With rev-vdW-DF2//r2SCAN+rVV10, we obtain for the reaction HBr(g) → Br(surface) + 1/2 H2(g) on initially bare Rh(111), after adsorbing 12.1 Br per nm² (0.75 nm² cell) (remark: r2SCAN+rVV10 missed its lab check; a rebuilt layer, which a real surface needn't reach; r2SCAN+rVV10's magnetism here may be an artefact) a mean reaction energy (from zero up to this coverage) of -0.78 eV.
Calculations on the Ta-vacancy pair (Ta_Hf–V_Hf) in HZO (HfZrO4) (Pc, #7) (polar orthorhombic phase, alternating Hf/Zr (001) layers, charge state -1) with DFT-r2SCAN (remark: such values missed their lab check) yield an initial-state O 1s binding-energy shift from the perfect crystal (one atom 1.4 Å from the defect's centre, the lower in value of 2 sorts there) of -0.43 eV, an initial-state O 1s binding-energy shift from the perfect crystal (one atom 1.4 Å from the defect's centre, the higher in value of 2 sorts there) of -0.30 eV, an initial-state O 1s binding-energy shift from the perfect crystal (one atom 2.5 Å from the defect's centre) of 1.92 eV, an initial-state O 1s binding-energy shift from the perfect crystal (one atom 2.7 Å from the defect's centre) of 0.08 eV, an initial-state O 1s binding-energy shift from the perfect crystal (one atom 2.9 Å from the defect's centre) of 0.00 eV and an initial-state O 1s binding-energy shift from the perfect crystal (one atom 3.0 Å from the defect's centre, the lower in value of 2 sorts there) of 0.13 eV.